{"formula": "Ca3Rh4Ga4", "sg": "I-43m", "xc": "r2SCAN", "degree of elongation of the equilibrium particle shape": 1, "equilibrium crystal shape (ECS) flatness": 1, "largest {hkl} Wulff area fraction [%]": 41, "average surface energy of the equilibrium crystal shape [J/m2]": 1.28, "formation energy of a 5 nm nanoparticle [eV atom⁻¹]": -0.545, "Wadell sphericity of the Wulff polyhedron": 0.99}
{"formula": "rutile TaO2", "sg": "P42/mnm", "xc": "r2SCAN", "degree of elongation of the equilibrium particle shape": 1, "equilibrium crystal shape (ECS) flatness": 1.13, "average surface energy of the equilibrium crystal shape [J/m2]": 1.302, "formation energy of a 5 nm nanoparticle [eV atom⁻¹]": -2.689, "Wadell sphericity of the Wulff polyhedron": 0.97}
{"formula": "tetragonal ZrMoN", "sg": "P4/nmm", "xc": "r²SCAN+rVV10", "degree of elongation of the equilibrium particle shape": 1, "equilibrium crystal shape (ECS) flatness": 1.33, "largest {hkl} Wulff area fraction [%]": 51, "average surface energy of the equilibrium crystal shape [J/m2]": 2.199, "formation energy of a 5 nm nanoparticle [eV atom⁻¹]": -1.059, "Wadell sphericity of the Wulff polyhedron": 0.82}
{"formula": "tetragonal TiCd", "sg": "P4/nmm", "xc": "r2SCAN", "degree of elongation of the equilibrium particle shape": 1, "equilibrium crystal shape (ECS) flatness": 1.32, "largest {hkl} Wulff area fraction [%]": 30, "average surface energy of the equilibrium crystal shape [J/m2]": 1.27, "formation energy of a 5 nm nanoparticle [eV atom⁻¹]": 0.117, "Wadell sphericity of the Wulff polyhedron": 0.94}
{"formula": "tetragonal TiPd6Bi", "sg": "P4/mmm", "xc": "r²SCAN+rVV10", "degree of elongation of the equilibrium particle shape": 1, "equilibrium crystal shape (ECS) flatness": 1.23, "largest {hkl} Wulff area fraction [%]": 42, "average surface energy of the equilibrium crystal shape [J/m2]": 1.636, "formation energy of a 5 nm nanoparticle [eV atom⁻¹]": -0.242, "Wadell sphericity of the Wulff polyhedron": 0.94}
{"formula": "tetragonal In4Sb3Se", "sg": "I-42m", "xc": "r²SCAN+rVV10", "remark": "with most of the surface rearranged", "degree of elongation of the equilibrium particle shape": 1.12, "equilibrium crystal shape (ECS) flatness": 1, "largest {hkl} Wulff area fraction [%]": 38, "average surface energy of the equilibrium crystal shape [J/m2]": 0.39, "formation energy of a 5 nm nanoparticle [eV atom⁻¹]": -0.106, "Wadell sphericity of the Wulff polyhedron": 0.96}
{"formula": "monoclinic Cu2ZnSnTe3Se", "sg": "Cm", "xc": "r²SCAN+rVV10", "degree of elongation of the equilibrium particle shape": 1.017, "equilibrium crystal shape (ECS) flatness": 1.08, "largest {hkl} Wulff area fraction [%]": 20, "average surface energy of the equilibrium crystal shape [J/m2]": 0.50, "formation energy of a 5 nm nanoparticle [eV atom⁻¹]": -0.185, "Wadell sphericity of the Wulff polyhedron": 0.95}
{"formula": "monoclinic Gd3BiO3", "sg": "C2/m", "xc": "r2SCAN", "degree of elongation of the equilibrium particle shape": 1.02, "equilibrium crystal shape (ECS) flatness": 1.15, "largest {hkl} Wulff area fraction [%]": 42, "average surface energy of the equilibrium crystal shape [J/m2]": 0.77, "formation energy of a 5 nm nanoparticle [eV atom⁻¹]": -2.836, "Wadell sphericity of the Wulff polyhedron": 0.90}
{"formula": "rhombohedral Ca2Rh3In", "sg": "R-3m", "xc": "r2SCAN", "degree of elongation of the equilibrium particle shape": 1, "equilibrium crystal shape (ECS) flatness": 1.012, "largest {hkl} Wulff area fraction [%]": 28, "average surface energy of the equilibrium crystal shape [J/m2]": 1.27, "formation energy of a 5 nm nanoparticle [eV atom⁻¹]": -0.337, "Wadell sphericity of the Wulff polyhedron": 0.98}
{"formula": "Sb2S", "sg": "P-3m1", "xc": "r²SCAN+D4", "degree of elongation of the equilibrium particle shape": 1, "equilibrium crystal shape (ECS) flatness": 2.22, "largest {hkl} Wulff area fraction [%]": 46, "average surface energy of the equilibrium crystal shape [J/m2]": 0.31, "formation energy of a 5 nm nanoparticle [eV atom⁻¹]": -0.029, "Wadell sphericity of the Wulff polyhedron": 0.84}
{"formula": "tetragonal La5PTe4", "sg": "I4/mmm", "xc": "r²SCAN+rVV10", "degree of elongation of the equilibrium particle shape": 1, "equilibrium crystal shape (ECS) flatness": 1.27, "largest {hkl} Wulff area fraction [%]": 61, "average surface energy of the equilibrium crystal shape [J/m2]": 0.55, "formation energy of a 5 nm nanoparticle [eV atom⁻¹]": -1.672, "Wadell sphericity of the Wulff polyhedron": 0.80}
{"formula": "tetragonal Sr10Bi4O3", "sg": "I4/mmm", "xc": "r²SCAN+rVV10", "degree of elongation of the equilibrium particle shape": 1, "equilibrium crystal shape (ECS) flatness": 1.63, "largest {hkl} Wulff area fraction [%]": 44, "average surface energy of the equilibrium crystal shape [J/m2]": 0.39, "formation energy of a 5 nm nanoparticle [eV atom⁻¹]": -1.611, "Wadell sphericity of the Wulff polyhedron": 0.84}
{"formula": "monoclinic Li3RuO4", "sg": "P2/c", "xc": "r2SCAN", "degree of elongation of the equilibrium particle shape": 1.1, "equilibrium crystal shape (ECS) flatness": 1.16, "largest {hkl} Wulff area fraction [%]": 20.3, "average surface energy of the equilibrium crystal shape [J/m2]": 1.02, "formation energy of a 5 nm nanoparticle [eV atom⁻¹]": -1.735, "Wadell sphericity of the Wulff polyhedron": 0.93}
{"formula": "M'-type GdTaO4", "xc": "r2SCAN", "degree of elongation of the equilibrium particle shape": 1.43, "equilibrium crystal shape (ECS) flatness": 1.184, "largest {hkl} Wulff area fraction [%]": 42, "average surface energy of the equilibrium crystal shape [J/m2]": 1.02, "formation energy of a 5 nm nanoparticle [eV atom⁻¹]": -3.403, "Wadell sphericity of the Wulff polyhedron": 0.88}
{"formula": "tetragonal YCuSb2", "sg": "P4/nmm", "xc": "r²SCAN+rVV10", "degree of elongation of the equilibrium particle shape": 1, "equilibrium crystal shape (ECS) flatness": 1.068, "largest {hkl} Wulff area fraction [%]": 20, "average surface energy of the equilibrium crystal shape [J/m2]": 0.95, "formation energy of a 5 nm nanoparticle [eV atom⁻¹]": -0.553, "Wadell sphericity of the Wulff polyhedron": 0.97}
{"formula": "monoclinic Hf5N2", "sg": "C2/c", "xc": "r2SCAN", "degree of elongation of the equilibrium particle shape": 1.1, "equilibrium crystal shape (ECS) flatness": 1.02, "largest {hkl} Wulff area fraction [%]": 27.2, "average surface energy of the equilibrium crystal shape [J/m2]": 2.13, "formation energy of a 5 nm nanoparticle [eV atom⁻¹]": -0.880, "Wadell sphericity of the Wulff polyhedron": 0.94}